Compound & Space group & System & Theory & Remark & Result \\
\hline
isolated neutral Xe–Ir diatomic system & - & head-on approach along the lowest potential curve found, at the stated c.m. energy & scalar-relativistic ωB97M-V & not checked against measurements & distance of closest approach (at 300 eV) 1.026 Å; distance of closest approach (at 1000 eV) 0.768 Å; distance of closest approach (at 3000 eV) 0.565 Å \\
gas-phase reaction TiCpCl3 → TiCpCl2 + Cl & - & - & a collision-limit estimate on ωB97M(2)//PBE0-D3(BJ) with Lindemann falloff & not checked against measurements & log10 of an upper bound on the rate constant in s⁻¹ (300 °C, in 100 Pa of N2) -15.9 \\
overlayer of CH₃ on the Mo/N-terminated (001) surface of β-Mo₂N & - & supercell area of 1.08 nm² & RPBE//rev-vdW-DF2 & not checked against measurements & mean adsorption energy per adsorbate (negative if bound) (0.9 per nm²) -1.65 eV; mean adsorption energy per adsorbate (negative if bound) (2.8 per nm²) -1.68 eV; mean adsorption energy per adsorbate (negative if bound) (4.6 per nm²) -1.65 eV; mean adsorption energy per adsorbate (negative if bound) (5.6 per nm²) -1.65 eV; mean adsorption energy per adsorbate (negative if bound) (7.4 per nm²) -1.62 eV; mean adsorption energy per adsorbate (negative if bound) (8.3 per nm²) -1.54 eV \\
In-Ga-Zn oxide (amorphous, 1:3:2 metal atomic ratio) & - & O atom (bonded to 1 In and 2 Ga; 3.18 Å from the defect) at an O vacancy (charge +2; the missing O was bonded to 3 Ga; nearest metals Ga at 1.9 Å, Ga at 1.9 Å, Ga at 2.4 Å, Zn at 2.7 Å and Zn at 3.1 Å) & LAK on r2SCAN geometries & such values missed their lab check; a learned potential made the glass & quadrupole coupling C_Q of ¹⁷O 5.42 MHz \\
Ru_i in amorphous GeSe₂ & - & defect charge +1, E_F at mid-gap, mean over cells (lowest-energy site in each) & r2SCAN+rVV10 on r2SCAN geometries & not checked against measurements; a learned potential made the glass; the guest binds to a flaw of the glass in some cells; an electronic state is unsure & solution energy (against bulk Ru) 0.08 eV; solution energy (against a free Ru atom) -6.59 eV \\
monoclinic HfO₂ & - & Hᵢ–N_O center, charge +2, at a 3-fold site of O, C1 symmetry, atom: the defect's H, with 1 N as neighbours & r2SCAN meta-GGA & - & single-atom (Einstein) wavenumber (stiffest axis, with all other atoms held) 3291 cm-1; single-atom (Einstein) wavenumber (middle axis, with all other atoms held) 1404 cm-1; single-atom (Einstein) wavenumber (softest axis, with all other atoms held) 786 cm-1 \\
the aqueous cleavage of the In-O bond of In(OH)F(H2O)-OIn(OH)2(H2O) (a cluster model of In2O3) by HCl & - & 3 further explicit waters, etchant at 1 mol/L, its parts already together, a path on which the metal first binds the new group & r2SCAN-D4/SMD//B3LYP-D4 & this method missed its lab check; the change with temperature is unreliable; the metal has fewer neighbors than in many solids, so may react far more easily than its film; the metal may hold too few waters; ωB97M-V's barriers on metals are below measured ones; forms with a further bridge, which can be much lower, were left out & log10 of the Eyring rate per bond in s⁻¹ (80 °C, 1 mol/L of preassociated etchant) 6.2 \\
gaseous IrF(CO)3⁺ & - & doublet, cation of: tricarbonylfluoroiridium & ωB97X-D3(BJ) & - & Hirshfeld charge on the Ir atom 0.47 e; Hirshfeld charge on the F atom -0.24 e; least positive Hirshfeld charge on one carbonyl ligand 0.20 e; most positive Hirshfeld charge on one carbonyl ligand 0.29 e; Hirshfeld spin population on the Ir atom 0.93; Hirshfeld spin population on the F atom 0.05 \\
Al_i in amorphous ZrO₂ & - & charge state +3, averaged over cells & HSE06 on r2SCAN geometries & not checked against measurements; a learned potential made the glass; a lower path may be missing & barrier to migrate 10 Å from its lowest site 3.63 eV \\
cubic Al₃Sc & Pm-3m & Ga_Sc defect, chemical-potential range limited by precipitation of the pure elements or by vacancies forming spontaneously, without other compounds as competing phases & PBEsol on r2SCAN geometries & not checked against measurements & solution energy (Al-rich, Ga from bulk Ga) 0.81 eV; solution energy (Sc-rich, Ga from bulk Ga) 2.70 eV \\
In-Ga-Zn oxide (amorphous, 1:4:1 metal atomic ratio) & - & random atom, non-defective & LAK ΔSCF on r2SCAN geometries & not checked against measurements; a learned potential made the glass & core-level Ga 2p binding-energy shift (relative to its element's mean in the defect-free film, mean over 4 sites) -0.07 eV; core-level Ga 2p binding-energy shift (relative to its element's mean in the defect-free film, lowest of 4 sites) -0.23 eV; core-level Ga 2p binding-energy shift (relative to its element's mean in the defect-free film, highest of 4 sites) 0.01 eV; scatter (1σ) of the core-level Ga 2p binding-energy shift (over 4 sites) 0.11 eV; core-level In 3d binding-energy shift (relative to its element's mean in the defect-free film, mean over 4 sites) -0.15 eV; core-level In 3d binding-energy shift (relative to its element's mean in the defect-free film, lowest of 4 sites) -0.46 eV \\
the reaction HCN* → CN* + H* on Hf/N-terminated HfN(100) & - & - & harmonic transition-state theory on r2SCAN+rVV10//rev-vdW-DF2 & the same calculation in rev-vdW-DF2 missed its lab check on barriers; the program warned about an electronic state & log10 of the forward rate constant in s⁻¹ (200 °C) 5.6; log10 of the forward rate constant in s⁻¹ (300 °C) 7.0; log10 of the forward rate constant in s⁻¹ (400 °C) 7.9; log10 of the backward rate constant in s⁻¹ (300 °C, per site at unit coverages) 0.7 \\
adsorbate-free GaN(10-10) at an in-plane lattice strain of −3.0% & - & neutral In atom on Ga's site, 1.24 nm² supercell & HSE06-D3(BJ)//r2SCAN+rVV10 & r2SCAN+rVV10 missed its lab check & segregation energy from the sixth atomic layer to the top atomic layer (negative if favourable) -0.37 eV; segregation energy from the sixth atomic layer to the second atomic layer (negative if favourable) 0.05 eV; segregation energy from the sixth atomic layer to the third atomic layer (negative if favourable) -0.10 eV; segregation energy from the sixth atomic layer to the fourth atomic layer (negative if favourable) -0.01 eV \\
clean Ru(0001) & - & reaction HBpin → C6H12BO2* + H* (by C-H scission; HBpin = pinacolborane), surface cell area 1.01 nm² & optB88-vdW//r2SCAN+rVV10 & r2SCAN+rVV10 missed its lab check on barriers; other bonds change too & transition-state energy (relative to the separated reactants) -0.79 eV; largest barrier from a minimum on the path itself 0.67 eV \\
clean W(110) & - & MoOCl4 adsorbed on a full inhibitor layer of bis(dimethylamino)dimethylsilane (bound by SiMe2(NMe2)2 → SiC4H12N* + C2H6N*; 1.3 per nm²), less one molecule per cell,, A = 1.48 nm², P = 10 Pa & transition-state theory on rev-vdW-DF2//r2SCAN+rVV10 & not checked against measurements; its electronic state is in doubt; with estimated vibrations & log10 of the equilibrium fractional coverage by the intact molecule, ignoring reactions (400 °C) 0.0 \\
SiCl₄ on a β-Si₃N₄(0001) substrate with OH and NH areal densities of 6.0 and 6.0 nm⁻², respectively & - & not dissociated, surface concentration 0.67E14 cm-2 & ωB97M-V//r2SCAN+rVV10 & not checked against measurements; the surface is metastable, as it has a lower form & adsorption energy (negative if bound) -0.45 eV \\
aqueous [Cu(C2H7NO)(H2O)2]⁺ & - & T-shaped, singlet, ligand bound by 1 amine N, protonated at alcohol O; ligand, in any protonation state: ethanolamine & ωB97M-V/SMD//B3LYP-D4 with no outer waters & - & Wiberg bond order from Cu to the ligand's amine N 0.27; lowest Wiberg bond order from Cu to water 0.05; highest Wiberg bond order from Cu to water 0.18 \\
gas-phase ion-pair formation e⁻ + SiF2(OEt) → SiF(OEt)⁺ + F⁻ + e⁻ & - & - & B2GP-PLYP-D3(BJ)//ωB97X-D3(BJ) & not checked against measurements & thermochemical threshold energy at 0 K 10.39 eV \\
non-crystalline InGaZnO₄ formed by cooling at 3 kelvin per picosecond & - & O atom (neighbours Zn at 1.96 Å (which has 4 O), Zn at 2.02 Å (4 O), Zn at 2.09 Å (4 O), In at 2.20 Å (6 O)), melt-quench model no. 7, without defects & LAK ΔSCF on r2SCAN geometries & not checked against measurements; a learned potential made the glass & core-level O 1s binding-energy shift (relative to its element's mean in the defect-free film) -0.11 eV \\
In-Ga-Zn oxide (amorphous, 1:2:1 metal atomic ratio) & - & O atom (neighbours Ga at 1.86 Å (which has 3 O), Zn at 1.93 Å (4 O), In at 2.06 Å (5 O); 3.09 Å from the defect) at an O vacancy (charge +1; the missing O was bonded to 2 Ga and 1 Zn; nearest metals Zn at 1.8 Å, Ga at 1.9 Å, Ga at 2.3 Å, Ga at 2.9 Å and Ga at 3.6 Å) & HSE06 on r2SCAN geometries & not checked against measurements; a learned potential made the glass; this form is never the stable one in HSE06 & isotropic ¹⁷O hyperfine coupling -53.2 MHz; principal ¹⁷O hyperfine value (smallest in size) -42.7 MHz; principal ¹⁷O hyperfine value (middle in size) -43.4 MHz; principal ¹⁷O hyperfine value (largest in size) -73.4 MHz \\
O-site Cl in amorphous Ga-Zn mixed oxide ([Ga]:[Zn] = 1:1) & - & at an O position whose bonds measured 1.92 and 1.96 Å to Ga and 2.00 and 2.21 Å to Zn before the defect was created & HISS & a learned potential made the glass; not checked against measurements; one site in one model & reaction energy of filling the O vacancy (negative if favourable) (from ½Cl2, charge 0 when empty and +1 when filled, Fermi level at the conduction band minimum) -2.35 eV; reaction energy of filling the O vacancy (negative if favourable) (from ½Cl2, charge +2 when empty and +1 when filled, Fermi level at the conduction band minimum) -3.89 eV \\
hexagonal Lu₂Ni₁₂P₇ & P-6 & cell and coordinates from the r²SCAN meta-GGA & GGA-PBEsol & - & mean Fermi velocity 1.93 ×10⁵ m/s \\
Σ15 (5-12)[11-2] symmetric tilt grain boundary in fcc Al & - & - & GGA-PBEsol & the same calculation in r2SCAN missed its lab check & grain boundary energy 0.528 J/m² \\
FeSi-type CoSi & - & As_Si defect & GGA-PBEsol & a doubtful electronic state; not checked against measurements & relaxation volume 2.8 Å³; slope of the formation energy with tensile biaxial strain in the (001) plane -52 meV/%; slope of the formation energy with tensile strain under uniaxial stress along [100] -19 meV/% \\